{"compound": "gaseous ZnHEt", "system": "name: ethylhydridozinc", "method": "G0W0@ωB97X-D3(BJ)//ωB97X-D3(BJ)", "binding energy of occupied level 1 (counted from the highest, with levels of like energy grouped) [eV]": 9.5}
{"compound": "gaseous GaMe(OMe)2", "system": "name: dimethoxo(methyl)gallium", "method": "G0W0@ωB97X-D3(BJ)//ωB97X-D3(BJ)", "binding energy of occupied level 1 (counted from the highest, with levels of like energy grouped) [eV]": 10.1}
{"compound": "gaseous GeH(GeH3)", "system": "name: (germyl)hydridogermanium", "method": "G0W0@ωB97X-D3(BJ)//ωB97X-D3(BJ)", "binding energy of occupied level 1 (counted from the highest, with levels of like energy grouped) [eV]": 8.8, "binding energy of occupied level 2 (counted from the highest, with levels of like energy grouped) [eV]": 10.6, "binding energy of occupied level 3 (counted from the highest, with levels of like energy grouped) [eV]": 12.1, "binding energy of occupied level 4 (counted from the highest, with levels of like energy grouped) [eV]": 16.3, "binding energy of occupied level 5 (counted from the highest, with levels of like energy grouped) [eV]": 18.5}
{"compound": "gaseous RhF(CO)2", "system": "name: dicarbonylfluororhodium", "method": "G0W0@ωB97X-D3(BJ)//ωB97X-D3(BJ)", "remark": "not checked against measurements", "binding energy of occupied level 1 (counted from the highest, with levels of like energy grouped) [eV]": 9.5, "binding energy of occupied level 2 (counted from the highest, with levels of like energy grouped) [eV]": 10.1, "binding energy of occupied level 3 (counted from the highest, with levels of like energy grouped) [eV]": 10.9, "binding energy of occupied level 4 (counted from the highest, with levels of like energy grouped) [eV]": 13.2, "binding energy of occupied level 5 (counted from the highest, with levels of like energy grouped) [eV]": 13.8, "binding energy of occupied level 6 (counted from the highest, with levels of like energy grouped) [eV]": 16.7}
{"compound": "gaseous AlBrI", "system": "name: bromoiodoaluminium", "method": "G0W0@ωB97X-D3(BJ)//ωB97X-D3(BJ)", "remark": "not checked against measurements", "binding energy of occupied level 1 (counted from the highest, with levels of like energy grouped) [eV]": 8.5, "binding energy of occupied level 2 (counted from the highest, with levels of like energy grouped) [eV]": 10.2, "binding energy of occupied level 3 (counted from the highest, with levels of like energy grouped) [eV]": 10.4, "binding energy of occupied level 4 (counted from the highest, with levels of like energy grouped) [eV]": 11.3, "binding energy of occupied level 5 (counted from the highest, with levels of like energy grouped) [eV]": 11.5, "binding energy of occupied level 6 (counted from the highest, with levels of like energy grouped) [eV]": 11.7}
{"compound": "gaseous InBr3(NCMe)", "system": "name: (acetonitrile)tribromoindium", "method": "G0W0@ωB97X-D3(BJ)//ωB97X-D3(BJ)", "binding energy of occupied level 1 (counted from the highest, with levels of like energy grouped) [eV]": 10.1}
{"compound": "gaseous NbCl", "system": "name: niobium monochloride", "method": "G0W0@ωB97X-D3(BJ)//ωB97X-D3(BJ)", "remark": "not checked against measurements", "binding energy of occupied level 1 (counted from the highest, with levels of like energy grouped) [eV]": 7.4, "binding energy of occupied level 2 (counted from the highest, with levels of like energy grouped) [eV]": 7.4, "binding energy of occupied level 3 (counted from the highest, with levels of like energy grouped) [eV]": 7.7, "binding energy of occupied level 4 (counted from the highest, with levels of like energy grouped) [eV]": 7.9, "binding energy of occupied level 5 (counted from the highest, with levels of like energy grouped) [eV]": 11.3, "binding energy of occupied level 6 (counted from the highest, with levels of like energy grouped) [eV]": 11.6}
{"compound": "gaseous AlHBr2", "system": "name: dibromohydridoaluminium", "method": "G0W0@ωB97X-D3(BJ)//ωB97X-D3(BJ)", "binding energy of occupied level 1 (counted from the highest, with levels of like energy grouped) [eV]": 11.0}